Calculated properties

optB88-vdW predicts that Ti4VC4 (space group I4/m) has an electronic density of states near the Fermi level (within about 0.2 eV) of 0.572 states/eV per atom.

BEEF-vdW gives GaAgRhMg (space group F-43m) an electronic density of states near the Fermi level (within about 0.2 eV) of 0.453 states/eV per atom, a mean carrier speed at the Fermi energy of 7.347 10⁵ m/s, a ħω_p (directional average) of 6.947 eV and a direction-averaged ρλ of 8.446 10⁻¹⁶ Ω m².

SCAN predicts that CuAu3 (space group Pm-3m) (remark: doubtful) has an electronic density of states near the Fermi level (within about 0.2 eV) of 0.311 states/eV per atom.

OFR2 gives Ta2AlCo5 (space group C222) (-1.2% uniaxial strain along [100]) an electronic density of states near the Fermi level (within about 0.2 eV) of 0.837 states/eV per atom, a spin polarization P close to the Fermi level of -36.62 % and a largest local magnetic moment (spin contribution) of 1.035 μB.